Computed values

## monoclinic ZrO₂, Nb-La pair (Nb_Zr–La_Zr), energetically preferred configuration in each charge state
HSE06 results
remark: the supercell may bias an open shell's anisotropy; it may have changed its form; not checked against measurements
change in formation energy at -2% biaxial strain in the (001) plane (charge -1, Fermi level at the valence band top): 431 meV